Computed values

| Compound | Method | Shortest adsorbate-to-substrate C–Ru bond distance [Å] | max. C-C bond length (adsorbate) [Å] | Longest intra-adsorbate C-H bond length [Å] |
|---|---|---|---|---|
| CHCCHC_ads on ruthenium (10-11) | rev-vdW-DF2 | 2.04 | 1.45 | 1.10 |